Simulation summary

FeCo2Ni2 (11-20) surface (space group R3m), 7.4 Å film by vdW-DF2 => electronic density of states near the Fermi level (within about 0.2 eV) 1.291 states/eV per atom, spin polarization P close to the Fermi level -73.08 %, maximum site-projected spin moment 2.884 μB
Mg4Zn3 (space group R-3), substitutional Cu on the Mg site (next to 8 Mg and 6 Zn), 1 in 16 by EV93 => electronic density of states near the Fermi level (within about 0.4 eV) 0.292 states/eV per atom
TiNi3Al4 (space group I4/mmm) by PBEsol => electronic density of states near the Fermi level (within about 0.2 eV) 0.656 states/eV per atom, spin polarization P close to the Fermi level 4.88 %, modulus of rigidity (Hill average) 78.26 GPa, VRH-averaged elastic modulus E 199.4 GPa, single-crystal elastic constant C11 245.4 GPa, single-crystal elastic constant C12 73.19 GPa
V5RhPt4 (space group P4/mmm) by HSE06 => electronic density of states near the Fermi level (within about 0.2 eV) 0.560 states/eV per atom
InGa3Al3P7 (space group R3m), neutral Ga vacancy (site 2 of 3), 42-atom cell by r²SCAN+rVV10 => calculated gap between the highest occupied and lowest unoccupied levels 0.000 eV
Zr2NbSe6, substitutional I on the Se site (next to 1 Nb and 2 Zr) in a sheet, 1 in 18 by rev-vdW-DF2 (remark: doubtful: it includes the strain energy of another functional's geometry) => substitutional energy 0.1 eV
BaTi4S8 (space group R-3m), substitutional Se on the S site (site 1 of 2), 3.12% Se by PBEsol => electronic density of states near the Fermi level (within about 0.4 eV) 0.464 states/eV per atom
Co4NiAl3 (space group R3m), (11-20) surface, 3.9 Å film by PBEsol => electronic density of states near the Fermi level (within about 0.2 eV) 1.231 states/eV per atom, spin polarization P close to the Fermi level -60.04 %, maximum site-projected spin moment 1.922 μB
SrCuMnSe3 (space group P21/m), neutral Mn on the Cu site, 24-atom cell by HSE06 => net spin magnetisation per cell 22 μB, maximum site-projected spin moment 4.432 μB
TeAsCl (space group P3m1), 2D sheet, 2 layers by rVV10 => electron effective mass m* 0.27 m0
Rb2Ag2ZrSe2Te2 (space group C2), neutral Se on the Ag site (site 2 of 2), 36-atom cell by LDA (remark: doubtful) => net spin magnetisation per cell 0.473 μB, maximum site-projected spin moment 0.096 μB
dicopper tin trisulfide (110) surface (space group Cmc21), 11.4 Å film by r2SCAN => calculated bandgap energy 0.5 eV
NbW2Mo (space group Fm-3m) by r2SCAN => V/N 16 Å^3/atom
Hf2Ti3VN6 (space group Pm) by r2SCAN (remark: doubtful) => electronic density of states near the Fermi level (within about 0.4 eV) 0.396 states/eV per atom
Cu2SiSe3 (space group Cmc21), (100) surface, 5.7 Å film by HISS => calculated bandgap energy 2.6 eV
ZrCo3Si2 (space group C2/m), neutral H in an interstitial position, 36-atom cell by r2SCAN => max. displacement of host atoms 0.070 angstrom
Sn2GeSiO8 (space group P2/m) by QSGW => calculated bandgap energy 4.9 eV
kagome metal potassium vanadium antimonide by vdW-DF-C09 => electronic density of states near the Fermi level (within about 0.4 eV) 0.612 states/eV per atom
HfSn2GeO8 (space group Immm) by HSE06 => calculated bandgap energy 3.3 eV
1T-TiS2 (space group P-3m1), Sb substituting for S, 1 in 18 by HSE06+D3(BJ) => calculated gap between the highest occupied and lowest unoccupied levels 0.000 eV
Ca2Mg6Y (space group P6/mmm) by HSE06 => electronic density of states near the Fermi level (within about 0.4 eV) 0.658 states/eV per atom
CoPtNi3 (110) surface (space group I4mm), 7.3 Å film by r2SCAN => WF 5.0 eV
HfTi2VSi8 (space group P1), neutral vanadium on the Si site (next to 2 Hf, 2 Si and 4 Ti), 36-atom cell, from the pure elements by r²SCAN+SOC (remark: doubtful: it includes the strain energy of another functional's geometry) => defect formation energy 0.9 eV
IrCo2NiGa4 (space group R-3m) by PBEsol => single-crystal elastic constant C13 133.6 GPa, single-crystal elastic constant C33 336.2 GPa, single-crystal elastic constant C44 50.47 GPa, maximum site-projected spin moment 0.539 μB, νH 0.358, isotropic aggregate VP 5.069 km s⁻¹
TiSn2S2Se4 (space group C2/m), 2D sheet, 1 layer by HISS => calculated bandgap energy 1.0 eV
Y3PtAl3Ge2 (space group P-62m), neutral Al on the Ge site, 27-atom cell by PBEsol => electronic density of states near the Fermi level (within about 0.4 eV) 0.375 states/eV per atom
BaPt2P (space group I41/amd), neutral Pt-on-P antisite, 32-atom cell, from the pure elements by MACE-MPA-0 (machine-learned potential) => defect formation energy 2.1 eV
Ti3CuGa3 (001) surface (space group C2/m), 13.4 Å film by LDA => WF 4.2 eV
Co2AuSe4 (space group I41/amd) by SG4 => electronic density of states near the Fermi level (within about 0.4 eV) 0.459 states/eV per atom
In3Ga2P4Sb (space group R3m), (11-20) surface, 8.2 Å film by LDA => electron affinity (EA) 4.2 eV
NbWMo4 (100) surface (space group Cmm2), 7.9 Å film by PBEsol => WF 4.1 eV
PtSbS (space group P213), neutral S on the Pt site, 24-atom cell by r2SCAN => electronic density of states near the Fermi level (within about 0.4 eV) 0.414 states/eV per atom